DFT results

1. La3Ag2 [Fmmm]: DFT (LDA) near-Fermi-level density of states (DOS, window half-width ≈ 0.4 eV) 1.246 states/eV per atom
2. SrTaIr2Al [I-4m2], neutral Ir vacancy (V(Ir)), 25 atoms per supercell: DFT-PBEsol near-Fermi-level density of states (DOS, window half-width ≈ 0.4 eV) 0.722 states/eV per atom
3. Ta3Mo3CN3 [P4mm], vanadium substituting for Mo (next to 2 N), 1 in every 12 substituted: DFT-PBEsol near-Fermi-level density of states (DOS, window half-width ≈ 0.4 eV) 0.440 states/eV per atom
4. CrFe4Rh [F-43m], neutral Rh vacancy (V(Rh)), 24 atoms per supercell: rSCAN near-Fermi-level density of states (DOS, window half-width ≈ 0.4 eV) 1.107 states/eV per atom, spin polarization near the Fermi level 11.71 %, net spin magnetic moment per cell 60.67 μB, maximum atom-resolved spin moment 3.327 μB
5. FePd5Sb [P4/mmm]: DFT-PBEsol near-Fermi-level density of states (DOS, window half-width ≈ 0.4 eV) 0.534 states/eV per atom, maximum atom-resolved spin moment 3.424 μB
6. Sc5CSe4 [I4/m], S substituting for Se (S(Se)), 1 in every 12 substituted: GAM near-Fermi-level density of states (DOS, window half-width ≈ 0.4 eV) 0.481 states/eV per atom
7. Fe2CoGe [F-43m], Mo substituting for Ge (Mo(Ge)), 25% Mo-doped: DFT (r2SCAN) (remark: doubtful) near-Fermi-level density of states (DOS, window half-width ≈ 0.4 eV) 0.511 states/eV per atom, spin polarization near the Fermi level 2.44 %, net spin magnetic moment per cell 22.06 μB, maximum atom-resolved spin moment 2.966 μB
8. TaFeB [P31m], P substituting for B (6-fold site), 1 in 9: DFT-PBEsol near-Fermi-level density of states (DOS, window half-width ≈ 0.4 eV) 0.575 states/eV per atom, maximum atom-resolved spin moment 0.001 μB